Computed values

ZrPb₂ (Fddd) by SevenNet-l3i5 (machine-learned potential) => formation energy -0.14 eV/atom
Ba₂Pd₆GaAs (R3̄m) by MS-B86bl (remark: doubtful: it includes the strain energy of another functional's geometry) => formation energy -0.67 eV/atom
Mn₄OsGe (Cmmm) by hybrid DFT (HSE06) (remark: doubtful) => formation energy 0.15 eV/atom
AuZn₂Ge (P4/mmm) by PET-OMAD-S (machine-learned potential) => formation energy -0.01 eV/atom